First-principles data

Calculations on the Au interstitial (Au_i) in ZB gallium monoarsenide with DD-RSH-CAM yield a nearest-neighbor Au-Ga distance (charge state +1) of 2.52 Å and a nearest-neighbor Au-As distance (charge state -1) of 2.39 Å.